m-ZrO$_2$, Cl-on-O substitution, on O bonded to 3 Zr at 2.09 Å on average, magnetization 0 μB per cell at charge +1 and 1 μB per cell at charge 0; HSE06 (remark: from an extrapolated curve; such barriers missed their lab check, and real ones can be far lower); classical electron trapping barrier from configuration-coordinate potential energy curves, defect charge +1 before capture 0.04 eV; Marcus barrier height for electron trapping at the defect with charge +1 0.05 eV